First-principles data

crystal; case; theory; remark; result
the aqueous reaction Si(OH)(CH3)2(OSi(OH)3) + H3PO4 → Si(OH)(CH3)2(OP(O)(OH)2) + Si(OH)4; undissociated molecules at 1 mol/L in pure water, no explicit solvent; LC-ωPBE-D3(BJ)/SMD//B3LYP-D4; checked against only a few measurements; ΔG_rxn at 25 °C 1.0 kJ/mol
the aqueous reaction NH2OH + SiH2(SiH3)2 → SiH(ONH2)(SiH3)2 + H2; undissociated molecules at 1 mol/L in pure water, no explicit solvent; r²SCAN-D4/SMD//B3LYP-D4; checked against only a few measurements; ΔG_rxn at 25 °C -38.4 kJ/mol
S(O)2(OH)(OOH) + Ge(OH)2(SiH3)2 → H2SO4 + Ge(OH)2(SiH3)(OSiH3) (in water); 1 molar in pure water, molecules treated as undissociated, explicit solvent omitted; DLPNO-CCSD(T)/CBS//B3LYP-D4 plus ωB97M-V/SMD solvation; checked against only a few measurements; ΔG_rxn at 25 °C -485.1 kJ/mol
the aqueous reaction HF + GeH2F(GeH3) → GeH2F2 + GeH4; undissociated molecules at 1 mol/L in pure water, no explicit solvent; LC-ωPBE-D3(BJ)/SMD//B3LYP-D4; "checked against only a few measurements; the continuum hydrates HF too weakly"; ΔG_rxn at 25 °C -36.9 kJ/mol
CH3C(O)OOH + GeH2(OH)(SnH3) → CH3COOH + GeH2(OH)(OSnH3) (in water); 1 molar in pure water, molecules treated as undissociated, explicit solvent omitted; PBE0-D3(BJ)/SMD//B3LYP-D4; checked against only a few measurements; ΔG_rxn at 25 °C -342.7 kJ/mol
H2O2 + Te(GeH3)(GeH2OH) → H2O + Te(GeH3)(OGeH2OH) (in water); 1 molar in pure water, molecules treated as undissociated, explicit solvent omitted; PBE0-D3(BJ)/SMD//B3LYP-D4; checked against only a few measurements; ΔG_rxn at 25 °C -218.4 kJ/mol
aqueous reaction HOOCCOOH + Ta(O)(OH)2(OTa(O)(OH)2) → Ta(O)(OH)2(OC(O)(C(O)(OH))) + Ta(O)(OH)3; 1 molar in pure water, molecules treated as undissociated, explicit solvent omitted; ωB97M-V/C-PCM//B3LYP-D4; checked against only a few measurements; ΔG_rxn at 25 °C 26.3 kJ/mol
aqueous reaction CH3C(O)OOH + H16OSi10 (SMILES O[SiH]1[SiH]2[SiH2][SiH]3[SiH2][SiH]([SiH2]2)[SiH2][SiH]1[SiH2]3) → CH3COOH + H16O2Si10 (SMILES O[SiH]1O[SiH]2[SiH2][SiH]3[SiH2][SiH]([SiH2]2)[SiH2][SiH]1[SiH2]3); 1 molar in pure water, molecules treated as undissociated, explicit solvent omitted; PBE0-D3(BJ)/SMD//B3LYP-D4; checked against only a few measurements; ΔG_rxn at 25 °C -473.2 kJ/mol
the aqueous reaction H2O + GeHF2(SiH3) → H2 + GeF2(OH)(SiH3); undissociated molecules at 1 mol/L in pure water, no explicit solvent; PBE0-D3(BJ)/SMD//B3LYP-D4; checked against only a few measurements; ΔG_rxn at 25 °C -18.8 kJ/mol
the aqueous reaction H2O2 + SiCl(SiH3)3 → HCl + Si(OOH)(SiH3)3; undissociated molecules at 1 mol/L in pure water, no explicit solvent; PBE0-D3(BJ)/SMD//B3LYP-D4; checked against only a few measurements; ΔG_rxn at 25 °C 42.6 kJ/mol
the aqueous reaction H3PO4 + H6O10Si6 (SMILES O[Si]12O[SiH]3O[SiH]4O[SiH](O3)O[SiH](O[SiH](O4)O1)O2) → H9O14PSi6 (SMILES O=P(O)(O)O[Si]1(O)O[SiH]2O[SiH]3O[SiH](O)O[SiH](O3)O[SiH](O2)O1); undissociated molecules at 1 mol/L in pure water, no explicit solvent; LC-ωPBE-D3(BJ)/SMD//B3LYP-D4; checked against only a few measurements; ΔG_rxn at 25 °C 22.8 kJ/mol
formation of Si(OH)3(OP(O)(OH)2) and CH3(NH2) from Si(OH)3(NHCH3) and H3PO4 in water; 1 molar in pure water, molecules treated as undissociated, explicit solvent omitted; ωB97M-V/C-PCM//B3LYP-D4; checked against only a few measurements; ΔG_rxn at 25 °C -45.3 kJ/mol
the aqueous reaction H10N6Si4 (SMILES N1[SiH]2N[SiH]3N[SiH]1N[SiH](N2)N3) + H3PO4 → H13N6O4PSi4 (SMILES N[SiH]1N[SiH]2N[SiH](N1)N[SiH](OP(=O)(O)O)N2); undissociated molecules at 1 mol/L in pure water, no explicit solvent; r²SCAN-D4/SMD//B3LYP-D4; checked against only a few measurements; ΔG_rxn at 25 °C -144.7 kJ/mol
the aqueous reaction HF + [SiH2(OH)(BH3)]⁻ → SiH2F(OH) + [BH4]⁻; undissociated molecules at 1 mol/L in pure water, no explicit solvent; r²SCAN-D4/SMD//B3LYP-D4; "ωB97M-V favors borates' fluorination far too much, to judge by measurements; the continuum hydrates HF too weakly; continuum solvation is poor at so high a charge"; ΔG_rxn at 25 °C -135.1 kJ/mol
the aqueous reaction H2O2 + GeH2(OH)(SiH3) → H2O + GeH2(OH)(OSiH3); undissociated molecules at 1 mol/L in pure water, no explicit solvent; ωB97M-V/SMD//B3LYP-D4; checked against only a few measurements; "ΔG_rxn at 25 °C -450.9 kJ/mol; Δ_rE (electronic) -467.2 kJ/mol"
the aqueous reaction HF + Si(OH)3(OSi(OSiH3)3) → SiF(OH)3 + Si(OH)(OSiH3)3; undissociated molecules at 1 mol/L in pure water, no explicit solvent; ωB97M-V/SMD//B3LYP-D4; "checked against only a few measurements; the continuum hydrates HF too weakly"; "ΔG_rxn at 25 °C -29.6 kJ/mol; Δ_rE (electronic) -10.3 kJ/mol"
the aqueous reaction HF + H16OSi10 (SMILES O[Si]12[SiH2][SiH]3[SiH2][SiH]([SiH2][SiH]([SiH2]3)[SiH2]1)[SiH2]2) → H17FOSi10 (SMILES O[Si]1(F)[SiH2][SiH]2[SiH2][SiH]([SiH3])[SiH2][SiH]([SiH2]2)[SiH2]1); undissociated molecules at 1 mol/L in pure water, no explicit solvent; PBE0-D3(BJ)/SMD//B3LYP-D4; "checked against only a few measurements; the continuum hydrates HF too weakly"; ΔG_rxn at 25 °C -67.5 kJ/mol
aqueous reaction HF + H8O13Si8 (SMILES O[Si]12O[SiH]3O[SiH]4O[SiH]5O[SiH](O3)O[SiH](O[SiH](O5)O[SiH](O4)O1)O2) → H7FO12Si8 (SMILES F[Si]12O[SiH]3O[SiH]4O[SiH]5O[SiH](O3)O[SiH](O[SiH](O5)O[SiH](O4)O1)O2) + H2O; 1 molar in pure water, molecules treated as undissociated, explicit solvent omitted; PBE0-D3(BJ)/SMD//B3LYP-D4; "checked against only a few measurements; the continuum hydrates HF too weakly"; ΔG_rxn at 25 °C -26.7 kJ/mol
H2O + Si(OH)3(OHfF3) → Si(OH)4 + HfF3(OH) (in water); 1 molar in pure water, molecules treated as undissociated, explicit solvent omitted; ωB97M-V/SMD//B3LYP-D4; checked against only a few measurements; "ΔG_rxn at 25 °C 4.8 kJ/mol; Δ_rE (electronic) 31.2 kJ/mol"
H2O + SiCl(SiH3)3 → HCl + Si(OH)(SiH3)3 (in water); 1 molar in pure water, molecules treated as undissociated, explicit solvent omitted; r²SCAN-D4/SMD//B3LYP-D4; checked against only a few measurements; ΔG_rxn at 25 °C 20.6 kJ/mol
aqueous reaction HF + [SiH(OH)(BH3)(SiH3)]⁻ → [SiF(OH)(BH3)(SiH3)]⁻ + H2; 1 molar in pure water, molecules treated as undissociated, explicit solvent omitted; LC-ωPBE-D3(BJ)/SMD//B3LYP-D4; "ωB97M-V favors borates' fluorination far too much, to judge by measurements; the continuum hydrates HF too weakly; continuum solvation is poor at so high a charge"; ΔG_rxn at 25 °C -115.9 kJ/mol
the aqueous reaction NH3 + SiH2(SiH3)2 → SiH2(NH2)(SiH3) + SiH4; undissociated molecules at 1 mol/L in pure water, no explicit solvent; ωB97M-V/C-PCM//B3LYP-D4; checked against only a few measurements; ΔG_rxn at 25 °C -32.5 kJ/mol
reaction of Hf(NH2)3(NHHf(NH2)3) with H2O2 in water to yield Hf(NH2)4 and Hf(NH2)3(OOH); 1 molar in pure water, molecules treated as undissociated, explicit solvent omitted; r²SCAN-D4/SMD//B3LYP-D4; checked against only a few measurements; ΔG_rxn at 25 °C -68.6 kJ/mol
reaction of Ta(O)(OH)2(NHTa(O)(OH)2) with H2O2 in water to yield Ta(O)(OH)2(NH2) and Ta(O)(OH)2(OOH); 1 molar in pure water, molecules treated as undissociated, explicit solvent omitted; DLPNO-CCSD(T)/CBS//B3LYP-D4 plus ωB97M-V/SMD solvation; checked against only a few measurements; ΔG_rxn at 25 °C -38.9 kJ/mol